{"formula": "(10-10) trigonal Ga3N2P surface", "sg": "No. 157", "case": "5.1 Å thin film", "xc": "r²SCAN", "electron affinity [eV]": 4.44}
{"formula": "KScSe2", "sg": "R3m", "case": "(11-20) surface, 13.8 Å film", "xc": "GGA-PBEsol", "electron affinity [eV]": 2.96}
{"formula": "(100) tetragonal BaIn2Te4 surface", "sg": "No. 97", "case": "16.9 Å thin film", "xc": "HISS", "electron affinity [eV]": 4.04}
{"formula": "(10-10) rhombohedral NaYTl2Cl6 surface", "sg": "No. 148", "case": "8.7 Å thin film", "xc": "GGA-PBEsol", "electron affinity [eV]": 2.79}
{"formula": "(0001) hexagonal tin dibromide surface", "sg": "No. 176", "case": "8.8 Å thin film", "xc": "r²SCAN", "electron affinity [eV]": 3.28}
{"formula": "(11-20) rhombohedral KTlCl2 surface", "sg": "No. 160", "case": "4.3 Å thin film", "xc": "r²SCAN+SOC", "electron affinity [eV]": 1.67}
{"formula": "Ga6Se5S", "case": "two-dimensional (2D) nanosheet", "xc": "PBEsol+D3(BJ)", "remark": "doubtful", "electron affinity [eV]": 3.67}
{"formula": "Ge6SiC", "sg": "R3m", "case": "(11-20) surface, 9.5 Å film", "xc": "r²SCAN+SOC", "electron affinity [eV]": 4.69}
{"formula": "(110) monoclinic TlCu3Se2 surface", "sg": "No. 12", "case": "11.1 Å thin film", "xc": "r²SCAN", "electron affinity [eV]": 3.61}
{"formula": "TlAlPo2", "sg": "I4/mcm", "case": "(101) surface, 8.1 Å film", "xc": "DFT-LDA", "electron affinity [eV]": 3.73}
{"formula": "(100) tetragonal YInV2O8 surface", "sg": "No. 119", "case": "3.5 Å thin film", "xc": "HISS", "electron affinity [eV]": 4.35}
{"formula": "Cu2SiS3", "case": "thin film exposing the (010) face, ≈11-Å-thick layer, indices in the ordered crystal's lattice basis", "xc": "GGA-PBEsol", "electron affinity [eV]": 4.37}
{"formula": "(100) monoclinic Sr2ZnPAs surface", "sg": "No. 11", "case": "14.1 Å thin film", "xc": "r²SCAN", "electron affinity [eV]": 2.29}
{"formula": "HgGaTeI", "case": "two-dimensional (2D) nanosheet", "xc": "GGA-PBEsol", "remark": "doubtful", "electron affinity [eV]": 3.87}
{"formula": "Mg2MnCl6", "case": "neutral Mg-on-Cl antisite defect (Mg(Cl)) (next to 2 Mg and 1 Mn) in a sheet, 27-atom supercell", "xc": "r²SCAN+rVV10", "remark": "doubtful", "electron affinity [eV]": 3.77}
{"formula": "CaSb", "sg": "R3m", "case": "(11-20) surface, 4.8 Å film", "xc": "HSE", "electron affinity [eV]": 3.11}